DFT results

MgPb2S3 [Immm] by LDA (remark: doubtful) => hole mass (harmonic mean over directions) 0.260 m_e
orthorhombic Rb2CdI3Cl [#71] by PBEsol => elastic Debye temperature 107.7 K